With r²SCAN+U, under hydrostatic pressure, we obtain for SrCuF₄ in I4/mcm a bulk modulus from hydrostatic compression of 74 GPa.
Calculations on CaSiTeO6 in P312 with r²SCAN, under hydrostatic pressure yield a bulk modulus from hydrostatic compression of 117 GPa.
Calculations on MgFe47Ge16 in I4/mmm with r²SCAN, under hydrostatic pressure yield a bulk modulus from hydrostatic compression of 158 GPa.
With r²SCAN, under hydrostatic pressure, we obtain for CaAl₂O₄ (monocalcium aluminate) in Cmcm a bulk modulus from hydrostatic compression of 199 GPa.
With r²SCAN+U, under hydrostatic pressure, we obtain for perovskite CaCrO₃ a bulk modulus from hydrostatic compression of 194 GPa.
Calculations on AgInTe2 in I-42d with r²SCAN, under hydrostatic pressure yield a bulk modulus from hydrostatic compression of 42 GPa.